Computed values

According to HSE06 on r²SCAN geometries, an O atom (bonded to 1 In, 1 Ga and 3 Zn; 3.32 Å from the defect) at an O vacancy holding one H (charge -1; as H on metal; the missing O was bonded to 1 Ga and 3 Zn; nearest metals Zn at 1.8 Å, Zn at 1.9 Å, Zn at 2.0 Å, Ga at 3.0 Å and In at 3.3 Å) in amorphous InGaZnO4 (remark: such values missed their lab check; a learned potential made the glass; it may ionize in a larger cell; metals trap two of the electrons, and in HSE06 such forms are almost never as stable as charge +1) has a quadrupole coupling C_Q of ¹⁷O of 2.83 MHz.